Computed values

HfTiO4 in Pnc2, neutral Ti interstitial, 24-atom cell; HSE06; calculated largest energy gap near the Fermi level 2.812 eV; calculated energy separation between the highest filled and lowest empty states 0.963 eV; net μ_spin per cell 0.000 μB; highest spin moment of any atom 0.574 μB [lab value: HfTiO4 (orthorhombic, Pbcn): optical gap = 3.42 eV (film, annealed, indirect allowed transition, XPS Hf:Ti 0.38:0.62, optical absorption)]
Ca6AuSb2, (10-10)-oriented slab, ~14 Å thick, indexed on the ordered crystal's axes, outermost Ca replaced by Sr; v2-sregTM; E_vac − EF 2.44 eV
monoclinic Ti5Te8 in #12, v_Ti⁰ (8-fold site), calculated in a cell of 26 atoms; PBEsol; density of states within about 0.4 eV of the Fermi energy 0.653 states/eV per atom
orthorhombic YNiAl3 in #62, (010)-oriented surface, 8.0 Å thick film; r²SCAN+rVV10; calculated energy band gap 0.00 eV
monoclinic strontium metavanadate in #12, (110)-oriented surface, 10.0 Å thick film; HSE06 (remark: doubtful: the cells may differ in a second way, such as a distortion that only some of them made, so their differences needn't come from the stated change); calculated Eg^dir 4.167 eV
tetragonal LaNi4Zn2 in #139, (100)-oriented surface, 9.3 Å thick film; WC; calculated energy band gap 0.00 eV
orthorhombic Ga5Sb3Se3 in #25; PET-OMAD-S (machine-learned potential); mean atomic volume 27.7 Å3/atom
orthorhombic AgBiSF2 in #63, (100)-oriented surface, 5.7 Å thick film; HSE06; calculated Eg^dir 3.652 eV